Computed values

| Formula | Symmetry | System | Functional | Remark | Result |
|---|---|---|---|---|---|
| alpha-Al2O3 | R-3c | F on O's site next to interstitial H, net spin 1 μB at charge +3 and 0 μB at charge +2, in a metastable form at charge +3 | HSE | the pair isn't bound at some charges; such barriers missed their lab check, and real ones can be far lower | hole capture barrier E_b (classical, CCD, initial charge state q = +2) 0.30 eV |
| loss of H⁺ from [Pt(C₃H₄N₂)(H₂O)₃]²⁺ to form [Pt(C₃H₄N₂)(OH)(H₂O)₂]⁺ in aqueous solution | - | ligand, in any protonation state: imidazole | r2SCAN-D4/SMD//B3LYP-D4 with no outer waters and a literature proton hydration energy | the same calculation in ωB97M-V/SMD missed its lab check; the method's mean absolute error on like measurements is 4.0 log units | acid dissociation constant (pKa) at 25 °C -2.2 |
| cleavage of the AlH₂–acac bond of adsorbed AlH₂(acac) on the Al-terminated (100) surface of NiAl | - | acac: acetylacetonate | RPBE//rev-vdW-DF2 | - | transition-state energy referenced to the vapour-phase reactant -1.23 eV |
| C | Fd-3m | Be on C's site next to O on C's site, charge -1, Cs symmetry, atom: the defect's O, with 2 C and 1 Be as neighbours | r²SCAN | - | on-site force constant along the stiffest axis (all other atoms fixed) 35.4 eV/Å²; on-site IFC (intermediate axis, other atoms fixed) 32.3 eV/Å²; self-force constant along the softest principal axis with the rest of the lattice frozen 21.7 eV/Å² |